Simulation summary

LDA+U gives cubic ordered SrZr$_{0.5}$Hf$_{0.5}$O$_{3}$ [No. 225] a calculated direct band gap of 3.450 eV.
HSE06 gives Ba2ZnO3 [P-3m1] a calculated direct band gap of 3.754 eV and an orientationally averaged effective hole mass (harmonic average) of 0.918 m_e.
HSE06 gives Au2CuPO4 [P1] (on the lattice of Au2CuAsO4) a calculated direct band gap of 1.749 eV.
HSE06 gives rhombohedral PtZr$_{3}$S$_{6}$Se$_{2}$ [No. 166] a calculated direct band gap of 1.164 eV.
LDA predicts that hexagonal Sc$_{2}$AlBN$_{4}$ [No. 187] has a calculated direct band gap of 0.598 eV.
HSE06 predicts that rhombohedral C$_{4}$Si [No. 160] (-1.2% uniaxial strain along [0001]) has a calculated direct band gap of 4.464 eV.
evGW0@PBEsol predicts that triclinic AlSeCl$_{7}$ [No. 1] has a calculated direct band gap of 5.803 eV.
LDA predicts that tetragonal ordered AlP$_{0.25}$As$_{0.25}$Sb$_{0.5}$ [No. 121] has a calculated direct band gap of 0.976 eV.
DD-RSH-CAM predicts that LaFBr2 [R3m] has a calculated direct band gap of 6.463 eV.
As measured, PbCO3 (Pnma) has a band gap of 4.4 eV. HSE06 gives PbCO3 [Pmmn] a calculated direct band gap of 5.172 eV and an optical transition energy (median) of 8.732 eV.
r2SCAN gives monoclinic CaMgHg$_{2}$Zn$_{3}$S$_{7}$ [No. 8] a calculated direct band gap of 1.735 eV.
HSE06 predicts that monoclinic CdGe$_{2}$O$_{2}$Cl$_{2}$ [No. 12] has a calculated direct band gap of 3.325 eV.